Within PBEsol, the (10-12) surface of Ho5Tl4 (P63/mcm) (remark: perhaps lowered by a distortion) is found to have a surface energy of 1.1 J/m2.

Within r2SCAN, Al20O48WY11 (F222, #22) is found to have a magnetic moment per atom of 0.0 μ_B/atom.

Within r2SCAN, double perovskite Ba2LuO6Sb is found to have an ε_elec from r2SCAN of 4.02.

Within r²SCAN+rVV10, MoO6Sr3 (R-3, #148) is found to have a DOS effective mass of electrons m_de of 3.81 m_e, a hole DOS mass of 14.08 m_e, a minimum interband spacing to the next-higher band over near-edge electron states of 0.09 eV, an electron effective mass in the lightest direction of 1.79 m_e, an electron effective mass in the heaviest direction of 2.25 m_e and an energy of the lowest opposite-spin conduction state above the conduction band minimum of 0.00 eV.

Within r²SCAN+rVV10, Co2GaNb(111) (P4/mmm, #123) is found to have a vacuum work function of 4.4 eV.

Mn5ZnGa4 (P4/mmm) was studied in r2SCAN, where its average volume per atom equals 14 Å³ per atom.

Within r2SCAN, AlHfNTi2(010) (Cmcm, #63) is found to have a vacuum work function of 4.8 eV.

GaLuO3 (P6_3cm, #185) was studied in derived from a search for surface states (r²SCAN), where its surface band gap as a percentage of the bulk gap at the semi-local level equals 95 %.